Formula; Space group; Functional; Remark; Energy of mixing ΔE_mix (reference states: MgZn2Se3 and MgCd2Se3, both in space group Cmc21) [meV per atom]
Mg2ZnCd3Se6; P1; HSE; doubtful: it includes the strain energy of another functional's geometry; 3.362